Q: What does transition-state theory on optB88-vdW//r2SCAN+rVV10 give for the reaction [C2H3O2]* + Ru(EtCp)(NC4H4) → EtCp* + [C2H3O2]Ru(NC4H4) (Ru(EtCp)(NC4H4) = (ethylcyclopentadienyl)(pyrrolyl)ruthenium) at a full inhibitor layer of acetic acid (bound by AcOH + OH* → C2H3O2* + H2O; 3.4 per nm²) on amorphous SiO2 with 4.1 OH per 100 Å² of surface (1.45 nm² slab cell, gas phase at 10 Pa) (remark: not checked against measurements; a higher saddle may lie on the way; from a constrained structure, not a true saddle; one patch of a glass that a learned potential made; the by-product is still bonded; the slab has a lower form; with estimated vibrations)?
A: The log10 of the net rate per site in s⁻¹ at 150 °C, ignoring competing reactions is -25.2, the log10 of the net rate per site in s⁻¹ at 250 °C, ignoring competing reactions is -19.9 and the log10 of the net rate per site in s⁻¹ at 350 °C, ignoring competing reactions is -16.6.